Task: estimate the rev-vdW-DF2 result for CHCCHCC adsorbed on Al/Co-terminated CoAl(110) precovered with 6.6 O per nm² (0.91 nm² cell) (remark: the layer rearranges into a higher form than its reference, and a lower one may exist).
Answer: d(C_ads–Co_surf), shortest 1.86 Å, d(C_ads–Al_surf), shortest 2.04 Å, largest C-C bond length inside the adsorbate 1.41 Å and d(C–H) in the adsorbate 1.10 Å